First-principles data

Compound	Symmetry	Case	Functional	Remark	Result
Pd6SeS	Amm2, no. 38	-	DFT (r2SCAN)	-	D(E) averaged from about 0.4 eV below to about 0.4 eV above EF 0.496 states/eV per atom
Ge5Si2C	Cmm2, no. 35	neutral Ge_{i} defect, 32-atom cell, from the pure elements	hybrid DFT (HSE06)	doubtful: it includes the strain energy of another functional's geometry	ΔEf 2.46 eV
VCo3	Pm-3m, no. 221	Fe_{V} defect, 1 in 8	r²SCAN+rVV10	doubtful: the cells may be in different spin or electronic states, so their differences needn't come from the stated change	substitutional energy -0.87 eV
Nb7Ru	I4/mmm, no. 139	-	hybrid DFT (HSE06)	-	D(E) averaged from about 0.4 eV below to about 0.4 eV above EF 0.730 states/eV per atom
YCuSi	P4/nmm	-	DFT (r2SCAN)	-	cell parameter a 4.086 angstrom; lattice parameter c 6.588 angstrom
6R-TaS2	-	Te_{Ta} defect (site 2 of 2), 1 in 8	r²SCAN+rVV10	-	substitutional energy 5.18 eV
Hf2PtNiSi2(11-20) surface	R3m, no. 160	8.3 Å film	PET-OMat-S+D3(BJ) (machine-learned potential)	-	E_surf 2.52 J m-2
Ta6Ni7	R-3m	(10-11) surface, 12.3 Å film	hybrid DFT (HSE06)	-	work function 4.27 eV